YScSe2 (P4/mmm) by HSE06 => density of states N(E) averaged over approximately E<sub>F</sub> ± 0.2 eV 0.479 states/eV per atom, mean carrier speed at the Fermi energy 7.716 10⁵ m/s, Hill-averaged shear modulus G<sub>H</sub> 35.07 GPa, Hill Young's modulus E<sub>H</sub> 92.66 GPa, stiffness matrix element C11 132.5 GPa, stiffness matrix element C12 100.8 GPa
TaTiC (P31m) by GAM => density of states N(E) averaged over approximately E<sub>F</sub> ± 0.2 eV 0.715 states/eV per atom